We ran DFT (LDA) on KVCl6 [F-43m] and found that its calculated energy gap is 0.77 eV.